{"compound": "Co", "space_group": "P6₃/mmc", "system": "randomly distributed N interstitials, concentration of 3.1 per 100 lattice sites, magnetic moments initialized parallel, no lattice vibrations, isotropic average", "method": "r²SCAN + Kubo-Greenwood on PBEsol geometries", "remark": "not checked against measurements; this functional tends to overestimate metals' moments", "single-spin-channel residual resistivity ρ0 (spin parallel to the initial magnetisation) [μΩ cm]": 78, "spin-down residual resistivity (spin antiparallel to the initial moments) [μΩ cm]": 50}